[r2SCAN+rVV10] monoclinic WSnS2Te2 (Cm, No. 8), Sb_{Te} (9-fold site), 1 of 12 replaced: mean distance between the dopant and its 9 nearest neighbours = 3.262 angstrom, relative change in volume per atom = 3.943 %
[r2SCAN] orthorhombic CaMg5Ga2 (Immm, No. 71), Cd_{Ga}, 1 of 6 replaced: mean distance between the dopant and its 9 nearest neighbours = 2.981 angstrom, relative change in volume per atom = -0.387 %
[r2SCAN] tetragonal Sr2CuFeO3S (P4/nmm, No. 129), Y_{Sr} (9-fold site), dopant: Y, 12.5% (remark: doubtful: the result may have an error that comes from the set-up or the analysis): mean distance between the dopant and its 9 nearest neighbours = 2.594 angstrom
[PBEsol] MgAgCu (P4/nmm), Fe substituting for Cu, 1 in 8: mean distance between the dopant and its 9 nearest neighbours = 2.607 angstrom, relative change in volume per atom = 0.060 %
[r2SCAN] trigonal FeAl6Ge2 (P31m, No. 157), Pb_{Ge}, 1 of 12 replaced (remark: doubtful: the cells may differ in a second way, such as a distortion that only some of them made, so their differences needn't come from the stated change): mean distance between the dopant and its 9 nearest neighbours = 2.925 angstrom
[r2SCAN] hexagonal Ba2Cu6P3 (P-62m, No. 189), La_{Ba}, 1 of 6 replaced: mean distance between the dopant and its 9 nearest neighbours = 3.115 angstrom, relative change in volume per atom = -5.759 %
[r2SCAN] triclinic Mg13Ag2 (P-1, No. 2), In_{Ag}, 1 of 6 replaced: mean distance between the dopant and its 9 nearest neighbours = 3.059 angstrom, relative change in volume per atom = 1.178 %
[HSE06] Cs3HSe2O8 phase III, K_{Cs} (9-fold site), 1 of 6 replaced (remark: doubtful: the result may have an error that comes from the set-up or the analysis): mean distance between the dopant and its 9 nearest neighbours = 3.155 angstrom
[r2SCAN] monoclinic Bi2S3O12 (C2/c, No. 15), Ge_{Bi}, 1 of 4 replaced (remark: doubtful: the result may have an error that comes from the set-up or the analysis): mean distance between the dopant and its 9 nearest neighbours = 2.548 angstrom
[r2SCAN] hexagonal CaMgAl (P-62m, No. 189), Ge_{Al} (next to 6 Ca and 3 Mg), 1 of 9 replaced: mean distance between the dopant and its 9 nearest neighbours = 3.053 angstrom, relative change in volume per atom = -1.521 %